Simulation summary

crystal & symmetry & system & functional & specific surface energy [J/m2] \\
\hline
MoH$_2$ & P6$_3$mc & (10-10) face & r2SCAN+rVV10 & 1.89 \\
2H delafossite YCuO$_2$ & - & (10-10) face & r2SCAN+rVV10 & 1.02 \\
TaTc & Pm-3m & (211) face & r2SCAN+rVV10 & 3.78 \\
calcite LuBO$_3$ & R-3c & (01-12) face & r2SCAN+rVV10 & 1.32 \\
Ho$_3$Ir$_3$Ga$_8$ & Immm & (011) face & DFT-r2SCAN & 1.38 \\
IrB3S3 & Cmc21 & (100) surface & DFT-r2SCAN & 1.00 \\
MgPt6Ag & Fm-3m & (111) surface & DFT-PBE & 1.31 \\
Pt3Zn & P2/m & (10-1) surface & DFT-r2SCAN & 1.57 \\